DFT results

a-Ge$_{9}$Sb$_{30}$Se$_{61}$ (at.%) by r²SCAN+rVV10 (remark: a learned potential made the glass; its conductivities tend to be high) -> amorphous limit of thermal conductivity (Cahill–Pohl) at 300 K 0.26 W/(m K), high-temperature limit of the Cahill-Pohl minimum thermal conductivity 0.27 W/(m K), compressional wave velocity 2.27 km s⁻¹, transverse speed of sound 1.22 km s⁻¹